Computed values

Formula, Symmetry, Case, Theory, Result
Pb₆SnSe₇, "I4/mmm, tetragonal", -, HSE06, energy of formation -0.6 eV/atom
SrNiAuCd, "R3m, rhombohedral", in the SrNiAuZn lattice, r2SCAN, mean distance to the nearest neighbour 2.671 Å; mean distance from the Cd site to its 6 nearest neighbours 2.613 Å